At the r2SCAN+rVV10 level, a Mo atom (bonded to 5 Cl, and to N and 2 Ta of the surface) of intact adsorbed MoCl5 on TaN(100) (cubic, clean, distorted) (at a coverage of 0.65/nm²) (remark: the thin slab distorts; the surface is metastable, as it has a lower form; may be in another magnetic state) shows a shortest Mo–Cl bond length of 2.39 angstrom, a maximum bond distance r_max(Mo–Cl) of 2.52 angstrom, an adsorbate–surface Mo–N bond length of 2.23 angstrom, an adsorbate–surface Mo–Ta bond length of 2.76 angstrom and a z coordinate relative to the highest non-hydrogen atom of the slab without adsorbate of 1.6 angstrom.